Simulation summary

Calculations on YNi11Si (space group #12) with r2SCAN+rVV10 yield an electronic DOS in a window of about ±0.4 eV centered on the Fermi energy of 0.995 states/eV per atom, a spin polarization near the Fermi level of -57.58 % and a highest spin moment of any atom of 0.665 Bohr magnetons. With HSE, we obtain for a neutral Ru vacancy (V_Ru) in Mo3Ru2Ni (space group #187) (54-site supercell) an electronic DOS in a window of about ±0.4 eV centered on the Fermi energy of 0.652 states/eV per atom. With r²SCAN, we obtain for MgPt2In (space group #139) an electronic DOS in a window of about ±0.4 eV centered on the Fermi energy of 0.278 states/eV per atom. Calculations on a neutral Zn-on-Sc antisite in LaScZn4 (space group F-43m) (24-atom cell) with r2SCAN+SOC yield an electronic DOS in a window of about ±0.4 eV centered on the Fermi energy of 0.588 states/eV per atom. Calculations on Ta4CoP (space group #124) with r2SCAN+rVV10 yield an electronic DOS in a window of about ±0.4 eV centered on the Fermi energy of 0.644 states/eV per atom. With HSE, we obtain for Au substituting for Ni (site 4 of 4) in RhCoNi4Al6 (space group Pmm2) (1 in 8) an electronic DOS in a window of about ±0.4 eV centered on the Fermi energy of 0.227 states/eV per atom, a spin polarization near the Fermi level of -1.02 %, a M_tot per cell of 5.461 Bohr magnetons and a highest spin moment of any atom of 1.551 Bohr magnetons. Calculations on Pd2CuSn (space group #123) with vdW-DF3-opt1 (remark: doubtful: the average over energy may be far from the value at the Fermi level itself, and can even change the other way) yield an electronic DOS in a window of about ±0.4 eV centered on the Fermi energy of 0.413 states/eV per atom. Calculations on substitutional vanadium in hcp cobalt (site fraction 1/36) with r²SCAN (remark: doubtful) yield an electronic DOS in a window of about ±0.4 eV centered on the Fermi energy of 0.816 states/eV per atom, a spin polarization near the Fermi level of -65.78 %, a M_tot per cell of 56.46 Bohr magnetons and a highest spin moment of any atom of 1.769 Bohr magnetons. With r²SCAN, we obtain for Co5NiPt2 (space group #38) an electronic DOS in a window of about ±0.4 eV centered on the Fermi energy of 0.864 states/eV per atom, a spin polarization near the Fermi level of -67.74 %, a highest spin moment of any atom of 2.048 Bohr magnetons and an alloy formation enthalpy from the Cmmm parent compounds Co5Pt3 and Co5Ni3 of 2.763 meV/atom. Calculations on a neutral S vacancy (site 1 of 2) in TiMo3S2Se6 (space group P3m1) (48-atom cell) with rVV10 yield an electronic DOS in a window of about ±0.4 eV centered on the Fermi energy of 0.232 states/eV per atom. With GGA-PBEsol, we obtain for Ta3NbW5 (space group #44) an electronic DOS in a window of about ±0.4 eV centered on the Fermi energy of 0.641 states/eV per atom and an alloy formation enthalpy from the I4/mmm parent compounds Nb4W5 and Ta4W5 of -0.290 meV/atom. With HSEsol, we obtain for α-yttrium dicarbide an electronic DOS in a window of about ±0.4 eV centered on the Fermi energy of 0.206 states/eV per atom.